Computed values

bare TiN(100) versus amorphous Si3N4 with 4.3 NH2 and 4.3 NH per nm², initial uptake of ZrCl4 after the inhibitor butanethiol (100 Pa; a full layer wherever it stays), precursor at 10 Pa | transition-state theory on optB88-vdW//r2SCAN+rVV10 (no better than guessing on published processes) (remark: r2SCAN+rVV10 missed its lab check on sticking probabilities; first steps on ideal surfaces, not a film's selectivity; one patch of a glass that a learned potential made; the limits are for a further step that takes 1 s or no time; the slab has a lower form; this approach missed its lab check on selectivity; uptake on Si3N4 may be too high; uptake on TiN(100) is rough) | lower limit of log10 of the uptake rate on TiN(100) over that on Si3N4 (150 °C) -36.5 | lower limit of log10 of the uptake rate on TiN(100) over that on Si3N4 (250 °C) -30.3 | lower limit of log10 of the uptake rate on TiN(100) over that on Si3N4 (350 °C) -26.0 | upper limit of log10 of the uptake rate on TiN(100) over that on Si3N4 (150 °C) -34.3 | upper limit of log10 of the uptake rate on TiN(100) over that on Si3N4 (250 °C) -28.5 | upper limit of log10 of the uptake rate on TiN(100) over that on Si3N4 (350 °C) -24.6